First-principles data

## FeCoSi (space group Imm2)
r2SCAN meta-GGA results
D<sub>calc</sub>: 7.41 g/cm3
decomposition energy ΔE<sub>d</sub> (compound minus competing phases): 32 meV/atom
cohesive energy (E<sub>coh</sub>): 5.04 eV per atom
total DOS at the Fermi energy: 0.24 per eV per atom